Calculated properties

According to DFT (PBEsol), SiGe (Cm) (-1.2% uniaxial strain along [010]) has a lattice constant a of 20.42 angstrom, a b-axis length of 3.885 angstrom, a unit-cell parameter c of 5.579 angstrom, a density ρ of 3.926 g/cm³, a ⟨dNN⟩ of 2.379 angstrom and a d_min(Ge–first shell) of 2.393 angstrom.

At the SCAN level, AgInSn (F-43m) shows an E_form of 0.09 eV/atom.